DFT results

Within RPBE, the (001) surface of ZrMoN in P4/nmm is found to have an adsorption energy of whole H2O in RPBE of -0.30 eV. The (110) surface of ScAg2In in Fm-3m was studied in RPBE, where its adsorption energy of whole H2O in RPBE equals -0.66 eV. Within RPBE, the (10-10) surface of InTi3N2 in P63/mmc is found to have an adsorption energy of whole H2O in RPBE of -0.49 eV. The (100) surface of Ca3InO in Pm-3m was studied in RPBE, where its adsorption energy of whole H2O in RPBE equals -0.42 eV. Within RPBE, the (100) surface of Ti3V3Ge5 in C2/m is found to have an adsorption energy of whole H2O in RPBE of -1.01 eV. The (001) surface of La2Cu2Ga in Immm was studied in RPBE, where its adsorption energy of whole H2O in RPBE equals -0.56 eV. Within RPBE, the (11-21) surface of CrCoAs in P-62m is found to have an adsorption energy of whole H2O in RPBE of -0.48 eV. The (100) surface of cubic columbium carbide was studied in RPBE, where its adsorption energy of whole H2O in RPBE equals -0.24 eV. The (110) surface of Ti4NiBi2 in I4/mcm was studied in RPBE, where its adsorption energy of whole H2O in RPBE equals -0.32 eV. Within RPBE, the (10-12) surface of YHf2N3 in P-3m1 is found to have an adsorption energy of whole H2O in RPBE of -0.48 eV. The (01-12) surface of YZr2N3 in P-3m1 was studied in RPBE, where its adsorption energy of whole H2O in RPBE equals -0.47 eV. The (0001) surface of Ti6GaGe in P-6m2 was studied in RPBE, where its adsorption energy of whole H2O in RPBE equals -0.48 eV. The (110) surface of Heusler Co2MnGa in Fm-3m was studied in RPBE, where its adsorption energy of whole H2O in RPBE equals -0.20 eV. Within RPBE, the (100) surface of LaAl12 in I4/mmm is found to have an adsorption energy of whole H2O in RPBE of -0.13 eV. Within RPBE, the (01-18) surface of ordered Zr0.75Ti0.25N in R-3m is found to have an adsorption energy of whole H2O in RPBE of -0.37 eV. The (010) surface of Hf8C4N3 in C2/m was studied in RPBE, where its adsorption energy of whole H2O in RPBE equals -0.39 eV. The (11-3) surface of Mg7In2 in C2/m was studied in RPBE, where its adsorption energy of whole H2O in RPBE equals -0.30 eV. The (010) surface of ScHf2Sb in Cmcm was studied in RPBE, where its adsorption energy of whole H2O in RPBE equals -0.59 eV. The (112) surface of Sm2Cd3Sn3 in Pmmm was studied in RPBE, where its adsorption energy of whole H2O in RPBE equals -0.55 eV. Within RPBE, the (001) surface of Nb2Se in C2/m is found to have an adsorption energy of whole H2O in RPBE of -0.31 eV. Within RPBE, the (10-10) surface of η-MgZn2 in P63/mmc is found to have an adsorption energy of whole H2O in RPBE of -0.49 eV. Within RPBE, the (131) surface of Fe2Ni in Cmcm is found to have an adsorption energy of whole H2O in RPBE of -0.20 eV. The (010) surface of AgSn2As3 in Cc was studied in RPBE, where its adsorption energy of whole H2O in RPBE equals -0.33 eV.